Simulation summary

scalar-relativistic r2SCAN run on single gas-phase pair of neutral Ge and Os atoms, lowest state found, repulsive part of V(R), classical collision of moving Ge with stationary Os, lab-frame projectile energy (remark: not checked against measurements) finished: S_n at 138 eV = 253 eV Å², S_n at 415 eV = 492 eV Å², S_n at 1382 eV = 932 eV Å², S_n at 4145 eV = 1580 eV Å²